First-principles data

We ran PBE+D3(BJ) on a free-standing 2D crystal of monoclinic Mo2SeS3 (Cm) (2 layers) (remark: doubtful) and found that its ionization energy is 4.89 eV.

When tetragonal TiCoNiSi2(100) surface (I-4m2) (5.4 Å film) is calculated with SevenNet-0 (machine-learned potential), the E_surf is 1.94 J/m2.

We ran r²SCAN on orthorhombic SnSeS(110) surface (Imma) (5.3 Å film) and found that its average nearest-neighbour interatomic distance is 2.521 Å, its film thickness (nucleus to nucleus) is 3.252 Å and its shortest nearest-neighbor distance is 2.466 Å.

We ran r²SCAN on a neutral O vacancy in rutile GeO2 (P42/mnm) (24-atom cell, Ge-rich) and found that its energy of formation is 2.38 eV.

When hexagonal Hf3Sb(0001) surface (P63/mmc) (10.3 Å film) is calculated with PBE, the E_surf is 1.11 J/m2.

We ran LDA on Bi substituting for Se (6-fold site) in a sheet of Sb4SSe2Te3 (1 in 4) (remark: doubtful) and found that its net magnetic moment of the simulation cell (spin only) is 0.333 μ_B and its max. atomic spin moment ms is 0.121 μ_B.

We ran r²SCAN on a neutral Hg vacancy (site 2 of 4) in HgZnSSe (R3m) (48-atom cell, from the pure elements) (remark: doubtful: it includes the strain energy of another functional's geometry) and found that its energy of formation is 1.34 eV.

When MnNiAlSi (F-43m) is calculated with PBE, the volume per atom is 11.4 Å³/atom.